{"formula": "nickel monoaluminide", "sg": "Pm-3m, cubic", "case": "Cl trapped at a vacancy of Al, Cl adjacent to 8 Ni and 5 Al", "xc": "r2SCAN", "shortest chlorine-nickel distance [angstrom]": 2.37, "shortest chlorine-aluminum distance [angstrom]": 2.54, "Cl–vacancy distance (vacancy on the nearest ideal Al site) [angstrom]": 0.43}